First-principles data

Within r²SCAN, HfZrTiPd4P4 (Pm) is found to have a shortest Pd–P bond length of 2.38 angstrom, a shortest Ti–P bond length of 2.45 angstrom, a shortest Hf–P bond length of 2.64 angstrom and a shortest Zr–P bond length of 2.68 angstrom. Within r2SCAN+U, triclinic Cr₅O₉ (P1̄, No. 2) is found to have a shortest Cr–O bond length of 1.85 angstrom. Within r²SCAN, Mg8Zn2In (Immm) is found to have a shortest Mg–Zn bond length of 2.80 angstrom, a NN Mg–Mg separation of 2.94 angstrom and a shortest Mg–In bond length of 3.04 angstrom. Within r2SCAN+rVV10, monoclinic Rb₂SiTe₂Se (C2/m, No. 12) is found to have a shortest Si–Se bond length of 2.35 angstrom, a shortest Si–Te bond length of 2.45 angstrom and a shortest Rb–Te bond length of 3.56 angstrom.